Q: What does r2SCAN give for Al2CrGa (I4/mmm)?
A: The electronic density of states near the Fermi level (within about 0.4 eV) is 0.267 states/eV per atom and the highest spin moment of any atom is 2.803 Bohr magnetons.

Task: estimate the PET-OMAD-S (machine-learned potential) result for a (010)-oriented Ir2Rh3 surface (P2_1/m) (t_film = 3.8 Å).
Answer: surface energy 2.74 J m⁻²